formula, symmetry, system, method, remark, "adsorption energy ΔE_ads of CO2 dissociated into neighboring fragments, calculated with r2SCAN [eV]"
intermetallic TiFeNi6 (201) surface, P4/mmm, -, r2SCAN meta-GGA, "on (201), C next to Ni, O to Ni and Ti", -2.25
Cu2 Ge1 Se2 Te1 (101) surface, Imm2, -, r2SCAN meta-GGA, "on the Cu2Ge side of (101), C next to Cu, O to Ge", 1.19
intermetallic YCuIn (11-21) surface, P-62m, -, r2SCAN meta-GGA, "on the YCu side of (11−21), C next to Cu, O to In and Y", -2.43
La3Co2TlSn6, Cmmm, (151) surface, r2SCAN meta-GGA, "on (151), C next to Co and La, O to La and Sn", -2.40
intermetallic In4PbBi4 (110) surface, I4/m, -, r2SCAN meta-GGA, "on (110), C nearest to Bi, O to In", 0.95